Simulation summary

At the r2SCAN+rVV10 level, cubic BeHg3Te4 (P-43m, No. 215) shows a ρ of 7.46 g/cm3, an energy relative to competing phases of 28 meV atom⁻¹ and an atomization energy per atom of 2.22 eV/atom.
According to r2SCAN meta-GGA, cubic CaF6Sn (Fm-3m, No. 225) has a ρ of 3.03 g/cm3, an energy relative to competing phases of -88 meV atom⁻¹ and an atomization energy per atom of 4.65 eV/atom.
At the DFT (PBEsol) level, Heusler ScPd2Al (Fm-3m) shows a ρ of 7.55 g/cm3 and a DOS at the Fermi level of 0.48 per eV per atom.
At the r2SCAN meta-GGA level, L10 CoPt (P4/mmm) shows a ρ of 15.80 g/cm3, an energy relative to competing phases of 3 meV atom⁻¹, an atomization energy per atom of 5.31 eV/atom and a DOS at the Fermi level of 0.70 per eV per atom. When CoPt (phase not stated) is measured, the density is 15.7 g/cm³ (X-ray density).
According to r2SCAN+rVV10, cubic Cl6Cs2KLu (Fm-3m, No. 225) has a ρ of 3.49 g/cm3, an energy relative to competing phases of 6 meV atom⁻¹ and an atomization energy per atom of 4.02 eV/atom.
According to r2SCAN meta-GGA, tetragonal Bi2Os (I4/mcm, No. 140) has a ρ of 14.63 g/cm3, an energy relative to competing phases of 614 meV atom⁻¹, an atomization energy per atom of 3.61 eV/atom and a DOS at the Fermi level of 0.39 per eV per atom.
At the r2SCAN meta-GGA level, tetragonal B2Ir2Zn (I4/mmm, No. 139) shows a ρ of 14.10 g/cm3, an energy relative to competing phases of -82 meV atom⁻¹, an atomization energy per atom of 5.97 eV/atom and a DOS at the Fermi level of 0.13 per eV per atom.
At the r2SCAN meta-GGA level, marcasite-type RuP2 (Pnnm) shows a ρ of 6.19 g/cm3, an energy relative to competing phases of -76 meV atom⁻¹ and an atomization energy per atom of 5.05 eV/atom. Measurements on it find a density of 6.256 g/cm³ (loellingite, 298 K).
At the r2SCAN meta-GGA level, rhombohedral KSe2Tl (R-3m, No. 166) shows a ρ of 5.75 g/cm3, an energy relative to competing phases of 91 meV atom⁻¹ and an atomization energy per atom of 2.71 eV/atom.
At the r2SCAN meta-GGA level, A15 GaNb3 (Pm-3n, No. 223) shows a ρ of 8.41 g/cm3, an energy relative to competing phases of 45 meV atom⁻¹, an atomization energy per atom of 5.77 eV/atom and a DOS at the Fermi level of 1.55 per eV per atom.